| compound | space group | functional | result |
|---|---|---|---|
| CsZn2Br5 | P21/m | r²SCAN+rVV10 | electric field gradient (EFG) Vzz at cesium nuclei 4.34 ×10²¹ V/m²; (Vxx − Vyy)/Vzz at the Cs site 0.69; magnitude of the Cs quadrupole coupling constant 0.360 MHz; maximum cesium nuclear quadrupole resonance (NQR) frequency 0.073 MHz |
| Sc5PSe5 | C2/m | DFT-r2SCAN | electric field gradient (EFG) Vzz at phosphorus nuclei 1.40 ×10²¹ V/m²; (Vxx − Vyy)/Vzz at the P site 0.20 |
| Y2Co2Cu | C2/c | DFT-r2SCAN | electric field gradient (EFG) Vzz at yttrium nuclei 7.48 ×10²¹ V/m²; (Vxx − Vyy)/Vzz at the Y site 0.53; electric field gradient (EFG) Vzz at cobalt nuclei -4.08 ×10²¹ V/m²; (Vxx − Vyy)/Vzz at the Co site 0.42; magnitude of the Co quadrupole coupling constant 41.5 MHz; maximum cobalt nuclear quadrupole resonance (NQR) frequency 8.73 MHz |
| C5H8NO8PSr2 | P-1 | r²SCAN+rVV10 | electric field gradient (EFG) Vzz at phosphorus nuclei 1.47 ×10²¹ V/m²; (Vxx − Vyy)/Vzz at the P site 0.81; electric field gradient (EFG) Vzz at nitrogen nuclei -11.5 ×10²¹ V/m²; (Vxx − Vyy)/Vzz at the N site 0.03; magnitude of the N quadrupole coupling constant 5.68 MHz; maximum nitrogen nuclear quadrupole resonance (NQR) frequency 4.31 MHz |
| Ba2Au3Zn4In | P-4m2 | DFT-r2SCAN | electric field gradient (EFG) Vzz at barium nuclei 0.71 ×10²¹ V/m²; (Vxx − Vyy)/Vzz at the Ba site 0.41; magnitude of the Ba quadrupole coupling constant 4.05 MHz; maximum barium nuclear quadrupole resonance (NQR) frequency 2.08 MHz; electric field gradient (EFG) Vzz at indium nuclei -10.8 ×10²¹ V/m²; (Vxx − Vyy)/Vzz at the In site 0.00 |
| Zr3Mn | P4/mmm | DFT-r2SCAN | electric field gradient (EFG) Vzz at manganese nuclei -1.13 ×10²¹ V/m²; (Vxx − Vyy)/Vzz at the Mn site 0.00; magnitude of the Mn quadrupole coupling constant 9.05 MHz; maximum manganese nuclear quadrupole resonance (NQR) frequency 2.72 MHz |
| TlUSbO6 | Imma | DFT-r2SCAN | electric field gradient (EFG) Vzz at thallium nuclei -18.0 ×10²¹ V/m²; (Vxx − Vyy)/Vzz at the Tl site 0.14; electric field gradient (EFG) Vzz at uranium nuclei -26.8 ×10²¹ V/m²; (Vxx − Vyy)/Vzz at the U site 0.19; electric field gradient (EFG) Vzz at antimony nuclei -2.48 ×10²¹ V/m²; (Vxx − Vyy)/Vzz at the Sb site 0.78 |
| KCuScF6 | C2 | r²SCAN+U | electric field gradient (EFG) Vzz at potassium nuclei -1.04 ×10²¹ V/m²; (Vxx − Vyy)/Vzz at the K site 0.36; magnitude of the K quadrupole coupling constant 1.52 MHz; maximum potassium nuclear quadrupole resonance (NQR) frequency 0.776 MHz; electric field gradient (EFG) Vzz at copper nuclei -25.6 ×10²¹ V/m²; (Vxx − Vyy)/Vzz at the Cu site 0.05 |
| Pd2Hg5 | P4/mbm | DFT-r2SCAN | electric field gradient (EFG) Vzz at palladium nuclei -2.12 ×10²¹ V/m²; (Vxx − Vyy)/Vzz at the Pd site 0.68; magnitude of the Pd quadrupole coupling constant 33.9 MHz; maximum palladium nuclear quadrupole resonance (NQR) frequency 9.45 MHz |
| LaGa2Al2 | P4/nmm | DFT-r2SCAN | electric field gradient (EFG) Vzz at lanthanum nuclei 2.62 ×10²¹ V/m²; (Vxx − Vyy)/Vzz at the La site 0.00; magnitude of the La quadrupole coupling constant 13.1 MHz; maximum lanthanum nuclear quadrupole resonance (NQR) frequency 2.80 MHz |
| CsYCoS3 | Cmcm | r²SCAN+rVV10 | electric field gradient (EFG) Vzz at cobalt nuclei -2.24 ×10²¹ V/m²; (Vxx − Vyy)/Vzz at the Co site 0.99; magnitude of the Co quadrupole coupling constant 22.8 MHz; maximum cobalt nuclear quadrupole resonance (NQR) frequency 4.36 MHz |
| NaZn(SO4)F | C2/c | DFT-r2SCAN | electric field gradient (EFG) Vzz at sodium nuclei -1.48 ×10²¹ V/m²; (Vxx − Vyy)/Vzz at the Na site 0.98; magnitude of the Na quadrupole coupling constant 3.71 MHz; maximum sodium nuclear quadrupole resonance (NQR) frequency 2.13 MHz; electric field gradient (EFG) Vzz at zinc nuclei -6.26 ×10²¹ V/m²; (Vxx − Vyy)/Vzz at the Zn site 0.41 |
| C12H30Cl2N2NiO6 | P-1 | r²SCAN+rVV10 | electric field gradient (EFG) Vzz at nitrogen nuclei -8.45 ×10²¹ V/m²; (Vxx − Vyy)/Vzz at the N site 0.02; magnitude of the N quadrupole coupling constant 4.18 MHz; maximum nitrogen nuclear quadrupole resonance (NQR) frequency 3.15 MHz; electric field gradient (EFG) Vzz at nickel nuclei -5.49 ×10²¹ V/m²; (Vxx − Vyy)/Vzz at the Ni site 0.44 |
| HfTiNb2C4 | P2/m | DFT-r2SCAN | electric field gradient (EFG) Vzz at hafnium nuclei 2.46 ×10²¹ V/m²; (Vxx − Vyy)/Vzz at the Hf site 0.68; magnitude of the Hf quadrupole coupling constant 201 MHz; maximum hafnium nuclear quadrupole resonance (NQR) frequency 41.0 MHz; electric field gradient (EFG) Vzz at titanium nuclei 0.81 ×10²¹ V/m²; (Vxx − Vyy)/Vzz at the Ti site 0.91 |
| TiTaMnFe | P4mm | DFT-r2SCAN | electric field gradient (EFG) Vzz at iron nuclei -1.47 ×10²¹ V/m²; (Vxx − Vyy)/Vzz at the Fe site 0.00 |
| YbPt(CO3)2 | P-1 | DFT-r2SCAN | electric field gradient (EFG) Vzz at carbon nuclei 2.62 ×10²¹ V/m²; (Vxx − Vyy)/Vzz at the C site 0.29 |
| ScAlSe3 | Ama2 | r²SCAN+rVV10 | electric field gradient (EFG) Vzz at scandium nuclei 1.02 ×10²¹ V/m²; (Vxx − Vyy)/Vzz at the Sc site 0.75; magnitude of the Sc quadrupole coupling constant 5.45 MHz; maximum scandium nuclear quadrupole resonance (NQR) frequency 1.10 MHz; electric field gradient (EFG) Vzz at aluminum nuclei 1.03 ×10²¹ V/m²; (Vxx − Vyy)/Vzz at the Al site 0.70 |
| UScTc2 | P4/mmm | DFT-r2SCAN | electric field gradient (EFG) Vzz at scandium nuclei 0.47 ×10²¹ V/m²; (Vxx − Vyy)/Vzz at the Sc site 0.00; magnitude of the Sc quadrupole coupling constant 2.52 MHz; maximum scandium nuclear quadrupole resonance (NQR) frequency 0.540 MHz; electric field gradient (EFG) Vzz at technetium nuclei -2.03 ×10²¹ V/m²; (Vxx − Vyy)/Vzz at the Tc site 0.00 |
| TlCoZrSe3 | P21/m | r²SCAN+rVV10 | electric field gradient (EFG) Vzz at zirconium nuclei -2.30 ×10²¹ V/m²; (Vxx − Vyy)/Vzz at the Zr site 0.14; magnitude of the Zr quadrupole coupling constant 9.78 MHz; maximum zirconium nuclear quadrupole resonance (NQR) frequency 2.92 MHz |
| Tl2UCl5F | Cm | r²SCAN+rVV10 | electric field gradient (EFG) Vzz at fluorine nuclei 1.04 ×10²¹ V/m²; (Vxx − Vyy)/Vzz at the F site 0.10 |
| BaIn2As2 | P63/mmc | r²SCAN+rVV10 | electric field gradient (EFG) Vzz at barium nuclei -1.74 ×10²¹ V/m²; (Vxx − Vyy)/Vzz at the Ba site 0.00; magnitude of the Ba quadrupole coupling constant 9.93 MHz; maximum barium nuclear quadrupole resonance (NQR) frequency 4.97 MHz; electric field gradient (EFG) Vzz at indium nuclei -10.1 ×10²¹ V/m²; (Vxx − Vyy)/Vzz at the In site 0.00 |
| CsNa2SbO4 | I-42m | DFT-r2SCAN | electric field gradient (EFG) Vzz at oxygen nuclei 11.2 ×10²¹ V/m²; (Vxx − Vyy)/Vzz at the O site 0.19; magnitude of the O quadrupole coupling constant 6.92 MHz; maximum oxygen nuclear quadrupole resonance (NQR) frequency 2.06 MHz |
| KSrInTe3 | Cmcm | r²SCAN+rVV10 | electric field gradient (EFG) Vzz at potassium nuclei 0.79 ×10²¹ V/m²; (Vxx − Vyy)/Vzz at the K site 0.44; magnitude of the K quadrupole coupling constant 1.15 MHz; maximum potassium nuclear quadrupole resonance (NQR) frequency 0.594 MHz; electric field gradient (EFG) Vzz at strontium nuclei 3.31 ×10²¹ V/m²; (Vxx − Vyy)/Vzz at the Sr site 0.32 |
| NaCaYCdF8 | I-4m2 | DFT-r2SCAN | electric field gradient (EFG) Vzz at sodium nuclei 0.11 ×10²¹ V/m²; (Vxx − Vyy)/Vzz at the Na site 0.00; magnitude of the Na quadrupole coupling constant 0.276 MHz; maximum sodium nuclear quadrupole resonance (NQR) frequency 0.138 MHz; electric field gradient (EFG) Vzz at calcium nuclei 0.109 ×10²¹ V/m²; (Vxx − Vyy)/Vzz at the Ca site 0.00 |
| C13H11BrF3NO4 | P-1 | r²SCAN+rVV10 | electric field gradient (EFG) Vzz at nitrogen nuclei 5.27 ×10²¹ V/m²; (Vxx − Vyy)/Vzz at the N site 0.98; magnitude of the N quadrupole coupling constant 2.60 MHz; maximum nitrogen nuclear quadrupole resonance (NQR) frequency 2.59 MHz; electric field gradient (EFG) Vzz at bromine nuclei 78.2 ×10²¹ V/m²; (Vxx − Vyy)/Vzz at the Br site 0.18 |
| Rh4Zn3Sn | R-3m | DFT-r2SCAN | electric field gradient (EFG) Vzz at tin nuclei 0.10 ×10²¹ V/m²; (Vxx − Vyy)/Vzz at the Sn site 0.00 |
| Pd7Zn | I4/mmm | DFT-r2SCAN | electric field gradient (EFG) Vzz at zinc nuclei -0.28 ×10²¹ V/m²; (Vxx − Vyy)/Vzz at the Zn site 0.00; magnitude of the Zn quadrupole coupling constant 0.823 MHz; maximum zinc nuclear quadrupole resonance (NQR) frequency 0.247 MHz |
| NaCu(IO3)3 | P-1 | DFT-r2SCAN | electric field gradient (EFG) Vzz at sodium nuclei 0.50 ×10²¹ V/m²; (Vxx − Vyy)/Vzz at the Na site 0.97; magnitude of the Na quadrupole coupling constant 1.26 MHz; maximum sodium nuclear quadrupole resonance (NQR) frequency 0.719 MHz |
| La2Ag3Al4Sn | P-4m2 | DFT-r2SCAN | electric field gradient (EFG) Vzz at lanthanum nuclei 7.22 ×10²¹ V/m²; (Vxx − Vyy)/Vzz at the La site 0.72; magnitude of the La quadrupole coupling constant 36.0 MHz; maximum lanthanum nuclear quadrupole resonance (NQR) frequency 7.28 MHz; electric field gradient (EFG) Vzz at tin nuclei -10.6 ×10²¹ V/m²; (Vxx − Vyy)/Vzz at the Sn site 0.00 |
| NaInThCl6 | P-31c | r²SCAN+rVV10 | electric field gradient (EFG) Vzz at sodium nuclei 0.046 ×10²¹ V/m²; (Vxx − Vyy)/Vzz at the Na site 0.00; magnitude of the Na quadrupole coupling constant 0.117 MHz; maximum sodium nuclear quadrupole resonance (NQR) frequency 0.058 MHz; electric field gradient (EFG) Vzz at indium nuclei 0.56 ×10²¹ V/m²; (Vxx − Vyy)/Vzz at the In site 0.00 |
| CsLiGd2S4 | Cmcm | r²SCAN+rVV10 | electric field gradient (EFG) Vzz at cesium nuclei -4.64 ×10²¹ V/m²; (Vxx − Vyy)/Vzz at the Cs site 0.72; magnitude of the Cs quadrupole coupling constant 0.385 MHz; maximum cesium nuclear quadrupole resonance (NQR) frequency 0.078 MHz; electric field gradient (EFG) Vzz at lithium nuclei -0.083 ×10²¹ V/m²; (Vxx − Vyy)/Vzz at the Li site 0.29 |
| BaZn3Ge2 | C2/m | DFT-r2SCAN | electric field gradient (EFG) Vzz at barium nuclei -1.57 ×10²¹ V/m²; (Vxx − Vyy)/Vzz at the Ba site 0.44; magnitude of the Ba quadrupole coupling constant 8.97 MHz; maximum barium nuclear quadrupole resonance (NQR) frequency 4.63 MHz |